- AlMnLa₂O₆ (P4/mmm, #123): PBE magnetic moment 0.34 μ_B/atom
- Sr4MoFe3O12 (P4/mmm): MS2 magnetic moment 0.21 μ_B/atom